Computed values

| Formula | Space group | System | Functional | Remark | Result |
|---|---|---|---|---|---|
| α-Al2O3 | R-3c, #167 | Mg–Mg complex (MgAl–MgAl), defect charge +1, electron spin 3/2, point symmetry ~C1 | PBEsol on HSE06 geometries | the ground state is unsure | total aluminum spin population -0.01 electrons; total magnesium spin population 0.01 electrons; total oxygen spin population 3.00 electrons |
| w-AlN | - | H–Sc complex (H(i)–Sc(Al)), q = 0, S = 1/2, approximate Cs symmetry | PBEsol on HSE06 geometries | this charge is never the stable one | total aluminum spin population 0.09 electrons; total hydrogen spin population 0.46 electrons; total nitrogen spin population 0.42 electrons; total scandium spin population 0.03 electrons |